DFT results

M-phase (P21/c) Hf0.5Zr0.5O2 (-111) film with 6 layers of metal ions and vacuum on both sides, Hf and Zr in alternate planes, bare, doped with 2 Nd for Hf and 1 O vacancy per 44 Å² cell, dopants in the second cation layer by LDA on r2SCAN+rVV10 geometries (remark: not checked against measurements; includes a move of the O vacancy to the surface) -> Nd substitution energy, hexagonal Nd2O3 consumed and monoclinic HfO2 produced 0.185 eV per Nd, change in vacuum-level discontinuity on dopant incorporation (surface near the dopants minus remote surface) -0.16 eV